First-principles data

MACE-MPA-0 (machine-learned potential) run on Ba2SrRuSb2O6 [P-3m1] (remark: doubtful: the cell and its end members may not have kept one structure) finished: energy of mixing from Ba3RuSb2O6 and Sr3RuSb2O6 in the P-3m1 structure = -2.229 meV/atom